{"compound": "DyTm2N3", "space_group": "P-3m1", "method": "HSE06 hybrid DFT", "remark": "4f levels left out", "calculated band gap [eV]": 0.9}
{"compound": "TlK4F5", "space_group": "I4/m, no. 87", "method": "HSE06 hybrid DFT", "calculated band gap [eV]": 5.6}